First-principles data

[RPBE + transition-state theory with r2SCAN vibrations] scandium monosilicide (ScSi) (Cmcm, No. 63), no deviation from stoichiometry (remark: the same calculation in r2SCAN missed its lab check on diffusion in compounds; a lower path may exist): activation energy for net-transport (not tracer) diffusion of Sc along the b axis at 300 °C = 4.58 eV, log10 of the mass-transport (non-tracer) diffusion coefficient of Sc along the b axis in cm²/s at 100 °C = -61.2, log10 of the mass-transport (non-tracer) diffusion coefficient of Sc along the b axis in cm²/s at 300 °C = -39.6, log10 of the mass-transport (non-tracer) diffusion coefficient of Sc along the b axis in cm²/s at 400 °C = -33.6